## bare wurtzite ZnO(101̄0), ordered monolayer of the carboxylic acid C7HF5O2 (R-COOH → RCOO* + H*, R = pentafluorophenyl, H* on a surface anion), areal density 2.39 nm⁻², 2-molecule supercell
r2SCAN+rVV10 on rev-vdW-DF2 geometries results
remark: this kind of calculation missed its lab check; such changes were mostly too negative
ΔWF upon coating (vacuum-level offset, band bending not included): -0.07 eV